{"compound": "C4Hf8N(10-11) surface", "space_group": "#166", "system": "half a plane of C termination above 4 Hf", "method": "DFT-r2SCAN", "isotropic part of the surface stress tensor (positive for tension) [N/m]": 1.2}
{"compound": "K2Mo2O7(001) surface", "space_group": "#2", "system": "O termination above K", "method": "DFT-r2SCAN", "isotropic part of the surface stress tensor (positive for tension) [N/m]": 0.5}
{"compound": "GaPt5Ti(001) surface", "space_group": "#123", "system": "half a plane of Ga termination above 2 Pt", "method": "DFT-r2SCAN", "isotropic part of the surface stress tensor (positive for tension) [N/m]": 1.0}
{"compound": "C2N3Zr8(001) surface", "space_group": "#12", "system": "half a plane of N termination above Zr", "method": "DFT-r2SCAN", "isotropic part of the surface stress tensor (positive for tension) [N/m]": -1.0}
{"compound": "PrPt(110) surface", "space_group": "#63", "system": "Pr termination above Pt", "method": "DFT-r2SCAN", "isotropic part of the surface stress tensor (positive for tension) [N/m]": 1.4}
{"compound": "BO3Ti(10-1) surface", "space_group": "#15", "system": "O termination above TiBO", "method": "r²SCAN+U", "isotropic part of the surface stress tensor (positive for tension) [N/m]": 0.6}
{"compound": "MoSb2O6", "space_group": "P-1", "system": "(100) surface, ending in Sb over O and O", "method": "DFT-r2SCAN", "isotropic part of the surface stress tensor (positive for tension) [N/m]": -0.2}
{"compound": "HgSe3Zn2(010) surface", "space_group": "#9", "system": "HgZnSe termination above Se", "method": "r²SCAN+rVV10", "isotropic part of the surface stress tensor (positive for tension) [N/m]": 0.2}
{"compound": "Y4InS2", "space_group": "Cmcm", "system": "(130) surface, ending in In over Y", "method": "r²SCAN+rVV10", "isotropic part of the surface stress tensor (positive for tension) [N/m]": 1.1}
{"compound": "Ca2GaScTe5(100) surface", "space_group": "#36", "system": "Ca2GaScTe5 termination above Ca2GaScTe5", "method": "r²SCAN+rVV10", "isotropic part of the surface stress tensor (positive for tension) [N/m]": 0.1}
{"compound": "Au4Sb2Sr3(001) surface", "space_group": "#12", "system": "Au termination above Sr and Sb", "method": "r²SCAN+rVV10", "isotropic part of the surface stress tensor (positive for tension) [N/m]": -0.5}
{"compound": "InRuSc2(101) surface", "space_group": "#123", "system": "half a plane of In termination above Sc", "method": "DFT-r2SCAN", "isotropic part of the surface stress tensor (positive for tension) [N/m]": 2.0}
{"compound": "AgSb2Y(100) surface", "space_group": "#129", "system": "AgSb2Y termination above AgSb2Y", "method": "DFT-r2SCAN", "isotropic part of the surface stress tensor (positive for tension) [N/m]": 0.7}
{"compound": "theta-NTa(0001) surface", "space_group": "#187", "system": "half a plane of N termination above Ta", "method": "DFT-r2SCAN", "isotropic part of the surface stress tensor (positive for tension) [N/m]": -0.7}
{"compound": "Ga5Y3(110) surface", "space_group": "#62", "system": "half a plane of Ga termination above Y, Y, YGa, Ga, Ga, 2 Ga, Ga, Ga, YGa, Y, Y, 2 Ga and Y", "method": "DFT-r2SCAN", "isotropic part of the surface stress tensor (positive for tension) [N/m]": 1.5}
{"compound": "CsCl-type InPd(100) surface", "system": "half a plane of In termination above Pd", "method": "DFT-r2SCAN", "isotropic part of the surface stress tensor (positive for tension) [N/m]": 1.5}
{"compound": "six-layer hexagonal BaO3Ru(10-10) surface", "system": "half a plane of Ba2Ru2 termination above O", "method": "DFT-r2SCAN", "isotropic part of the surface stress tensor (positive for tension) [N/m]": -0.5}
{"compound": "EuMo6S8(1-10) surface", "space_group": "#2", "system": "half a plane of S termination above S", "method": "DFT-r2SCAN", "isotropic part of the surface stress tensor (positive for tension) [N/m]": 0.7}
{"compound": "HfAg", "space_group": "P4/nmm", "system": "(001) surface, ending in Ag over Hf", "method": "DFT-r2SCAN", "isotropic part of the surface stress tensor (positive for tension) [N/m]": 3.3}
{"compound": "Ba2In5P5", "space_group": "Pnma", "system": "(102) surface, ending in 2 In over 2 P", "method": "r²SCAN+rVV10", "isotropic part of the surface stress tensor (positive for tension) [N/m]": 0.4}
{"compound": "ordered AgGa0.5Al0.5O2(11-20) surface", "space_group": "#164", "system": "Ag2GaAlO4 termination above Ag2GaAlO4", "method": "DFT-r2SCAN", "isotropic part of the surface stress tensor (positive for tension) [N/m]": 1.1}
{"compound": "Er2S4Sr(100) surface", "space_group": "#62", "system": "Sr termination above S", "method": "DFT-r2SCAN", "remark": "4f levels left out", "isotropic part of the surface stress tensor (positive for tension) [N/m]": -0.3}
{"compound": "BaSb3(100) surface", "space_group": "#12", "system": "Sb termination above 2 Sb", "method": "r²SCAN+rVV10", "isotropic part of the surface stress tensor (positive for tension) [N/m]": 0.9}
{"compound": "O2V(B)", "system": "(001)-oriented surface, O termination above V", "method": "DFT-r2SCAN", "isotropic part of the surface stress tensor (positive for tension) [N/m]": 1.8}